Task: estimate the r2SCAN meta-GGA result for the 13 O atoms (those within 4 Å of the defect) at interstitial H (charge -1; as H on metal; nearest metals Ga at 1.7 Å, Ga at 1.9 Å, Ga at 2.8 Å, Ga at 3.2 Å and Ga at 3.3 Å) in Ga2O3 with an amorphous structure (remark: not checked against measurements; a learned potential made the glass; usually not the lowest form at this charge; without the cell's charged background, about 0.2 eV higher per unit of positive charge).
Answer: mean initial-state ΔE_B(O 1s) relative to the same atoms with no defect -0.33 eV